formula & symmetry & case & method & remark & formation energy [eV/atom] \\
\hline
Ir3NiSi8 & R-3m, #166 & - & PBEsol & - & -0.54 \\
Pd3Ga2AlI2 & I-4m2, #119 & - & PBE & doubtful: it includes the strain energy of another functional's geometry & -0.42 \\
TaSiC2 & P3m1, #156 & 38% unlike-species pairs, P3m1 ordering & r2SCAN & doubtful: it includes the strain energy of another functional's geometry & -0.06 \\
TiCoMoAl & F-43m, #216 & - & PET-OMat-S (machine-learned potential) & - & -0.02 \\